First-principles data

RPBE predicts that the chromium rhenium nitride CrRe₃N₂ in Amm2, orthorhombic (compare: mixture) has a volume calculated with the RPBE functional of 11.62 Å³/atom, a RPBE enthalpy of formation ΔHf at 0 K of -0.061 eV/atom and a highest RPBE on-site magnetic moment of 2.36 μ_B.